First-principles data

| Compound | Space group | Case | Functional | Remark | Result |
|---|---|---|---|---|---|
| 1T-niobium diselenide | - | - | PBEsol+DMFT | - | maximum dynamically screened moment of a d shell in the paramagnetic state 0.179 μB; largest equal-time local magnetic moment of any d shell 1.714 μB; m*/m_band 1.139 |
| K2PbSSe | P21/m | - | r²SCAN | - | E_form -1.07 eV per atom |
| ordered Sn0.1Si0.3Ge0.6 | Cm | shear strain of +1.12% between the [010] and [100] directions | SevenNet-0 (machine-learned potential) | - | strain energy Es 0.184 meV/atom; stress in shear 0.221 GPa |
| IrPd3 | Pm-3m | - | vdW-DF-cx | without LO-TO splitting | maximum zone-center phonon frequency (no LO-TO splitting) 239 cm⁻¹ |
| HfTiNbGe | P4mm | - | MACE-MPA-0 (machine-learned potential) | - | c44 62.31 GPa; Poisson's ratio (Hill) 0.337; isotropic aggregate VP 4.806 km s⁻¹; polycrystalline transverse sound velocity 2.384 km s⁻¹; Debye temperature derived from elastic moduli 304.9 K |
| RbY2AgS4 | P-6m2 | - | r²SCAN | without LO-TO splitting | maximum zone-center phonon frequency (no LO-TO splitting) 320 cm⁻¹ |
| SrCa2LaNi | P4/mmm | biaxially strained by -2.25% in the (100) plane, cell otherwise fixed | HSE06 | without LO-TO splitting | maximum zone-center phonon frequency (no LO-TO splitting) 201 cm⁻¹ |
| ScAl2N3 | I-4m2 | -2.25% uniaxial strain along [100] | PET-OMat-S (machine-learned potential) | - | mean phonon thermal conductivity κph at a temperature of 300 K 94.38 W m⁻¹ K⁻¹; lattice thermal conductivity perpendicular to the c axis at 300 K 116.3 W m⁻¹ K⁻¹; lattice thermal conductivity (κxx + κyy + κzz)/3 at 300 K with one isotope per element 94.46 W m⁻¹ K⁻¹ |